Computed values

At the LDA level, cubic Laves phase TaCr2 (331) (spin polarization neglected) shows a surface energy γ of 3.80 J/m².

According to r2SCAN+rVV10, cubic Sr3SnTe4 (100) (Pm-3m) has a surface energy γ of 0.40 J/m².

According to PBEsol, rhombohedral LiVO3 (11-20) (R3c) has a surface energy γ of 0.78 J/m².

According to r2SCAN+rVV10, monoclinic LiMg2SbP (11-1) (P21) has a surface energy γ of 0.66 J/m².

According to r2SCAN+rVV10, tetragonal Cs2AuH2I (112) (P4/mmm) has a surface energy γ of 0.25 J/m².

According to r2SCAN+U+rVV10, the (11-1) surface of monoclinic Cu(CO)(HF)(BF4) (P21/m) has a surface energy γ of 0.14 J/m².

At the PBEsol level, the (100) surface of ScGeO (P4/nmm) shows a surface energy γ of 1.10 J/m².

At the r2SCAN level, triclinic Cu7AgP16 (100) (P1) shows a surface energy γ of 0.48 J/m².